Within r²SCAN + T-matrix and Boltzmann transport, interstitial Cl in 3C-SiC (space group F-43m) (charge +1, no free-carrier scattering, 1e20 defects/cm³) (remark: this method missed its lab check on dopants that give free carriers; the defect's scattering is probably a little low; may not be converged in the phonon mesh) is found to have a lattice thermal conductivity at 200 K of 361 W/(m K), a lattice thermal conductivity at 400 K of 186 W/(m K) and a lattice thermal conductivity at 600 K of 130 W/(m K).